When Al₂AuLa₆ [P6̄2m, No. 189] is calculated with r²SCAN, the Al 3p electron count per atom (filled states) is 2.0 and the barycentre of the filled part of the Al 3p band referenced to the Fermi energy is -1.19 eV.